DFT results

[transition-state theory on r2SCAN+rVV10 (no better than guessing on published processes)] bare TiN(100) versus amorphous Al2O3 with 7.2 OH per nm², initial uptake of bis(ethylbenzene)molybdenum after the inhibitor bis(dimethylamino)dimethylsilane (100 Pa; a full layer wherever it stays), precursor at 10 Pa (remark: this method missed its lab check on sticking probabilities; first steps on ideal surfaces, not a film's selectivity; one patch of a glass that a learned potential made; the slab has a lower form; this approach missed its lab check on selectivity; uptake on TiN(100) is rough): log₁₀ of the uptake selectivity ratio, TiN(100) over Al2O3, at 150 °C = 8.9